I-4 Ni3P(110) on R-3m Bi2Se3(0001)
functional: r2SCAN+rVV10
remark: this method failed a lab check: work of separation
work of separation: 0.79 J/m²

tetragonal HfO$_{2}$(100) on top of hexagonal GaN(11$\bar{2}$0)
functional: r2SCAN+rVV10
work of separation: 1.55 J/m²
shortest distance across the interface: 1.90 angstrom
potential step due to the interface dipole: -1.52 eV